{"compound": "FrRuCl2F4", "space_group": "P-1", "method": "PBEsol+SOC", "remark": "not the ground state; doubtful: the cell and its end members may not have kept one structure", "energy relative to the composition-weighted average of FrRuF6 and FrRuCl6 in their R-3 forms [meV/atom]": 6.857}